DFT results

WOI$_2$Br [C2/m]; r²SCAN+rVV10; r2SCAN BTE mean free path Λ$_{50}$ at 50% thermal conductivity accumulation at 300 K 12.5 nm; 4-phonon to total scattering rate ratio for heat-carrying modes (phonon BTE, r2SCAN, 300 K) 13.7 %
Cs$_2$Te$_3$ [Cmc2$_1$]; HSEsol, of the electrons alone, at long wavelengths; Δn 0.965; refractive index 2.564
chalcopyrite cadmium germanium phosphide [I-42d]; r2SCAN meta-GGA; lattice thermal conductivity along the most conductive direction at 300 K (BTE, r2SCAN) 13.97 W m⁻¹ K⁻¹
HfTiO$_4$ (hafnium titanate) [P2$_1$2$_1$2]; r²SCAN with the gap of HSE06, with independent particles; maximum principal long-wavelength index of refraction 2.25; effective single-oscillator energy 7.7 eV
CuAgZn$_2$ [Fm-3m]; r2SCAN meta-GGA; E$_{form}$ 0.0 eV atom⁻¹
Mg$_5$Tl$_2$ [Ibam]; r2SCAN meta-GGA; magnetic moment per atom 0.0 μB per atom
perovskite calcium hafnium sulfide; r²SCAN+rVV10; B$_0$ 80 GPa
Ag$_2$TeSe$_2$ [Cmc2$_1$]; r²SCAN+rVV10; E$_{form}$ 0.0 eV atom⁻¹
Th4B2C4O [C2/m], (111) surface; r2SCAN meta-GGA; E$_{surf}$ 1.3 J/m^2
A15 V3Sb [Pm-3n]; the Boltzmann equation for a metal (r²SCAN, scaled by Ziman's formula, with PBEsol's spin-orbit correction); phonon-limited resistivity at 77 K from the Ziman formula (r2SCAN, including any spin-orbit correction) 12.96 uOhm cm
Tm3Sb [P42/n]; r2SCAN meta-GGA; B$_0$ 64 GPa
Cd$_2$Si$_2$As$_3$P [C2]; r2SCAN meta-GGA; magnetic moment per atom 0.0 μB per atom